Calculated properties

With r²SCAN, we obtain for Ga2LaRh2Sc (P-3m1, No. 164) an average atomic basin volume of lanthanum from Bader analysis of 24.2 Å^3, an average atomic basin volume of scandium from Bader analysis of 10.2 Å^3, an average atomic basin volume of rhodium from Bader analysis of 23.0 Å^3 and an average atomic basin volume of gallium from Bader analysis of 19.0 Å^3.